DFT results

| compound | symmetry | functional | result |
|---|---|---|---|
| Nb13W3 | Amm2 | r2SCAN meta-GGA | interband ε2 (0.5 eV) 54; interband ε2 (0.75 eV) 18; interband ε2 (1 eV) 12; interband ε2 (1.25 eV) 13; interband ε2 (1.5 eV) 17; interband ε2 (2 eV) 22 |
| GeSeBr2 | Pnna | r²SCAN+rVV10 | mean Bader basin volume (Ge) 14.5 Å³; mean Bader basin volume (Se) 33.3 Å³; mean Bader basin volume (Br) 38.8 Å³ |
| NaLiBrCl | P6_3mc | r²SCAN+rVV10 shifted to the HSE06 gap | onset of direct absorption at 1 per μm 6.27 eV; calculated onset above band gap 0.02 eV; onset of direct absorption at 10 per μm 6.87 eV; direct absorption at 589 nm 0.00 per μm; efficiency of an ideal solar cell 0.5 μm thick by direct absorption 0.0 % |
| Sc3Nb2WC6 | C2/m | r2SCAN meta-GGA | elastic constant (C11) 508 GPa; elastic constant (C12) 119 GPa; elastic constant (C13) 123 GPa; elastic constant (C22) 508 GPa; elastic constant (C23) 124 GPa; elastic constant (C33) 474 GPa |
| Ti5Ga2C3 | R-3m | r2SCAN meta-GGA | states at the Fermi level per eV per atom of its element (Ti 3d) 0.48; states at the Fermi level per eV per atom of its element (Ga 4s) 0.025; states at the Fermi level per eV per atom of its element (Ga 4p) 0.14; states at the Fermi level per eV per atom of its element (C 2p) 0.031 |
| Sr2RhAg | Amm2 | r2SCAN meta-GGA | electrons per atom (filled shells, Rh 4d) 9.0; band centre from the Fermi level (filled shells, Rh 4d) -1.08 eV; electrons per atom (filled shells, Ag 4d) 9.9; band centre from the Fermi level (filled shells, Ag 4d) -4.90 eV |
| sinoite (Si2ON2) | - | r2SCAN meta-GGA | field gradient Vzz (Si) -0.74 ×10²¹ V/m²; field gradient's asymmetry (Si) 0.73; field gradient Vzz (O) 8.94 ×10²¹ V/m²; field gradient's asymmetry (O) 0.07; quadrupole coupling size (O) 5.53 MHz; highest NQR line (O) 1.66 MHz |
| Ba5In2As6 | Pbam | r²SCAN+rVV10 | hole mass (along c) 0.27 m_e; hole mass (along b) 1.0 m_e; hole mass (along a) 15 m_e |
| Y2ZnGe | P2_1/m | r2SCAN meta-GGA | magnetisation 0.079 T; spin polarisation at Fermi level 25 % |
| BaMgP | P4/nmm | r²SCAN+rVV10 | volume 30.8 Å³ per atom |
| Li4CoTiO6 | C2 | r²SCAN+U shifted to the HSE06 gap | refractive index at 589 nm (perpendicular to the ab plane) 2.25; refractive index at 589 nm (along b) 2.45; refractive index at 589 nm (along a) 2.48 |
| SrPd8Cu4 | I4/mmm | r2SCAN meta-GGA | unscreened plasma energy of free electrons 3.68 eV; lowest plasmon 7.66 eV; plasmonic quality −ε1/ε2 at 633 nm 0.17; sunlight absorbed by an opaque piece 41 %; daylight through a 10 nm film 26 %; width of hyperbolic range 0.00 eV |
| KMn(SO4)2 | C2/m | r²SCAN+U | net moment 0.00 μB per atom |
| C17H12N2O | P-1 | r²SCAN+rVV10 | distance to the next valence band 0.27 eV |
| SrCaAg | Pnma | r2SCAN meta-GGA | reflectance (450 nm) 66 %; reflectance (550 nm) 74 %; reflectance (633 nm) 74 %; reflectance (650 nm) 75 % |
| Cd3MnS4 | P-43m | r²SCAN+rVV10 shifted to the HSE06 gap | refractive index at long wavelengths 2.28; electronic permittivity 5.19; refractive index at 589 nm 2.43; onset of direct absorption at 1 per μm 2.38 eV; calculated onset above band gap 0.04 eV; onset of direct absorption at 10 per μm 3.83 eV |